Compound, Space group, System, Functional, Remark, Result
the gas-phase reaction SnMe3(NiPr2) → SnMe3(NHiPr) + propene, -, -, CCSD(T)//PBE0-D3(BJ), not checked against measurements, reaction enthalpy at 298 K 61.2 kJ/mol
reaction CNH2* → NH2* + C* on Si-terminated HfSi(210) (axes b < c < a), -, -, harmonic transition-state theory on rev-vdW-DF2, this method missed its lab check on barriers; the surface itself rearranges; a lower minimum than the products' lies just after the saddle, "log10 of the backward rate constant in s⁻¹ (300 °C, per site at unit coverages) 3.3"
the reaction NH* + O* → OH* + N* on Si-terminated NiSi2(111), -, -, harmonic transition-state theory on rev-vdW-DF2, this method missed its lab check on barriers; a lower minimum lies just before the saddle, "log10 of the forward rate constant in s⁻¹ (200 °C, per site at unit coverages) 13.0; log10 of the forward rate constant in s⁻¹ (300 °C, per site at unit coverages) 13.1; log10 of the forward rate constant in s⁻¹ (400 °C, per site at unit coverages) 13.1"
gaseous imidazole, -, "C atom (bonded to H, C and N; the higher in binding energy of 2 such), isolated molecule", r2SCAN+rVV10, -, bond length C-H 1.08 Å; bond length C-C 1.37 Å; bond length C-N 1.37 Å
a free-standing (001) film of 6 cation layers cut from anatase (I41/amd) TiO2, -, bare, r2SCAN+rVV10, not checked against measurements; these methods wrongly put other TiO2 phases below rutile, energy relative to the bulk rutile (P42/mnm) phase 398.6 meV per cation; energy of the crystal that it was cut from relative to the bulk rutile (P42/mnm) phase -4.3 meV per cation
reaction Co(CO)⁺(g) → Co⁺(g) + CO(g), -, -, ωB97M-V//ωB97X-D3(BJ), "not checked against measurements; unsure, as CCSD(T) disagrees", dissociation energy at 0 K 1.64 eV
gas-phase reaction SiH2(CH3)2 → SiH2CH3 + CH3, -, -, rev-vdW-DF2//PBE0-D3(BJ), not checked against measurements, reaction enthalpy at 298 K 361.5 kJ/mol
sapphire (Al₂O₃), -, "oxygen interstitial, charge -1, spin 1/2, about C2 symmetry, nucleus: O with 4 Al at 1.82 to 1.99 Å, 2.16 Å from the atom with the most spin, mean of 2 alike", PBEsol on HSE06 geometries, this charge is never the stable one, isotropic ¹⁷O hyperfine coupling a -28.5 MHz; axial ¹⁷O hyperfine coupling b (A∥ = a + 2b) -8.33 MHz; quadrupole coupling eQVzz/h of ¹⁷O 1.86 MHz; net spin on the atom (in its Voronoi cell) 0.048 electrons
the gas-phase reaction Ti(OiPr)4 + HF → TiF(OiPr)3 + iPrOH, -, -, r2SCAN-D4//PBE0-D3(BJ), not checked against measurements, reaction enthalpy at 298 K -46.1 kJ/mol
NiAl, Pm-3m, "in shear on (110) along [001], other stresses relaxed", DFT (r2SCAN), not checked against measurements; in r2SCAN an instability sets in before the peak, engineering shear strain at the peak stress 24.5 %
wurtzite Al0.67Sc0.33N with B on 8.33% of the cation sites, -, "stress-free, one quasi-random Al28Sc16B4N48 cell", hybrid DFT (HSE06), the same calculation in r2SCAN+rVV10 missed its lab check, optical permittivity perpendicular to c 4.84; optical permittivity along c 5.05
"H-transfer step from adsorbed HCHO to the Mo(111) surface, HCHO* → HCO* + H*", -, -, RPBE//rev-vdW-DF2, not checked against measurements, reaction energy (each species adsorbed separately) 0.05 eV
InAl7N8, Cm, "C on In's site, an ordered alloy", r2SCAN with HSE06 band edges, a charge may not be stable; the host's gap may be too narrow; this method missed its lab check, transition level above valence band (+1/0) 3.80 eV; transition level below conduction band (+1/0) 0.73 eV; transition level above valence band (0/-1) 3.98 eV; transition level below conduction band (0/-1) 0.55 eV
"Pca2_1 HfO₂:(Gd,Ge) with 12.5% Gd and 6.25% Ge on the cation sublattice and 3.12% charge-compensating V_O on the O sublattice", -, "stress-free, one quasi-random Hf26Gd4Ge2O62 cell", DFT (r2SCAN), -, mean static permittivity (at fixed strain) 22.4; static permittivity along the long axis a (at fixed strain) 20.0; static permittivity along b (at fixed strain) 23.7; static permittivity along the polar axis c (at fixed strain) 23.5
solid Al2(C7H10F6NO2)2(Me)4 (C7H10F6NO2 has SMILES COCCNCC([O-])(C(F)(F)F)C(F)(F)F), -, "molecular crystal, space group P21/c, 2 formula units per primitive cell, hypothetical packing copied from the In analogue", r2SCAN+rVV10//rev-vdW-DF2, the same calculation in rev-vdW-DF2 missed its lab check on differences between like compounds; melting and decomposition are ignored, log10 of the vapor pressure in Pa (0 °C) -4.0; log10 of the vapor pressure in Pa (25 °C) -2.1; log10 of the vapor pressure in Pa (50 °C) -0.5; log10 of the vapor pressure in Pa (100 °C) 2.0; sublimation temperature at a vapor pressure of 1 Torr 376 K
the reaction WO(Cp)* → WO* + (Cp)* on W(110), -, -, harmonic transition-state theory on optB88-vdW//rev-vdW-DF2, the same calculation in rev-vdW-DF2 missed its lab check on barriers, "log10 of the forward rate constant in s⁻¹ (200 °C) 2.3; log10 of the forward rate constant in s⁻¹ (300 °C) 4.0; log10 of the forward rate constant in s⁻¹ (400 °C) 5.2; log10 of the backward rate constant in s⁻¹ (300 °C, per site at unit coverages) 8.4"
pristine (010) facet of Pnma NiSi (smallest lattice constant b), -, "surface Si atom (bonded to 4 Ni and Si, and to Cl of the adsorbate; 0.1 Å above the adsorbate-free surface's top heavy atom; one of 3 alike) beside reacted MoCl5 (split into Cl4Mo (on Ni and Si) and Cl (on Si)), coverage 0.89 per nm²", r2SCAN on r2SCAN+rVV10 geometries, "the thin slab distorts; the surface is metastable, as it has a lower form; other products may be lower", "Bader charge of Si (ground state) 0.67 e; Bader charge of Si (with the core hole, counting its charge) -0.11 e; range of the initial-state Si 2p3/2 shifts over the like atoms (highest less lowest) 0.11 eV"
isolated slab with 4 metal-atom layers built from bulk P21/c ZrO₂ in the (100) orientation, -, bare, HSE06 on r2SCAN+rVV10 geometries, not checked against measurements; the k-mesh can miss a band edge, ionisation energy (mean of both faces) 8.25 eV; electron affinity (mean of both faces) 3.22 eV; calculated band gap (counting any surface states) 5.03 eV
C/O co-substituted wurtzite-type Al₀.₇₅Sc₀.₂₅N with anion fractions x_C = 2.08% and x_O = 2.08%, -, "stress-free, one quasi-random Al36Sc12CN46O cell", hybrid DFT (HSE06), -, static permittivity perpendicular to c (at fixed strain) 8.91; static permittivity along c (at fixed strain) 12.72
"dissociative electron ionisation of isolated MgH(OH) (products: MgH, OH⁺, 2 e⁻)", -, -, PBE0-D3(BJ)//ωB97X-D3(BJ), not checked against measurements, thermochemical threshold energy at 0 K 17.44 eV
gaseous NbO(NH2)2, -, name: diamidooxoniobium, PBE0-D3(BJ)//ωB97X-D3(BJ), not checked against measurements, vertical ionization energy 7.31 eV; adiabatic ionization energy 6.99 eV; vertical electron affinity 0.41 eV; adiabatic electron affinity 0.49 eV; anion vertical detachment energy 0.51 eV
Si(001) with an overlayer of Si₃N₄, -, Si atom (bonded to 4 Si at 2.39 to 2.61 Å; 2.4 Å from the defect's centre; 2.3 Å into the Si from the interface) at a Si vacancy with added 2 H (charge 0; 4.3 Å into the Si from the interface) in a stack, PBEsol ΔSCF on HSE06 geometries, atoms' shifts narrowly missed their lab check; one small model of the interface; the frozen core made Si's shifts 12% too large in test molecules, core-level Si 2p binding-energy shift (relative to the mean line inside the Si without the defect) 0.05 eV; initial-state part of the Si 2p shift (relative to the mean line inside the Si without the defect) 0.28 eV; final-state (screening) part of the Si 2p shift (relative to the mean line inside the Si without the defect) -0.23 eV
*CH₃CH(CH₃)N → *CH₃C(CH₃)N + *H on theta-CuAl₂(001) (Al-terminated), -, -, optB88-vdW//rev-vdW-DF2, the same calculation in rev-vdW-DF2 missed its lab check, activation barrier from the adsorbed reactant 1.02 eV
reduced-density amorphous InGaZnO₄ (ρ = 5.53 g cm⁻³), -, "O atom (neighbours Ga at 1.87 Å (which has 4 O), Ga at 1.91 Å (3 O), In at 2.12 Å (5 O); 3.0 Å from the defect) at an O vacancy (charge 0; the missing O was bonded to 1 In, 1 Ga and 1 Zn; nearest metals Ga at 1.5 Å, Zn at 1.7 Å, In at 2.1 Å, Ga at 2.8 Å and Ga at 3.3 Å), 1 eV broadening, energy scale calibrated to ZnO's measured peak", r2SCAN with a full core hole, not checked against measurements; a learned potential made the glass, peak cross-section of the O K-edge absorption (1st of 3 peaks) 1.22 Mb; peak cross-section of the O K-edge absorption (2nd of 3 peaks) 0.38 Mb; peak cross-section of the O K-edge absorption (3rd of 3 peaks) 0.41 Mb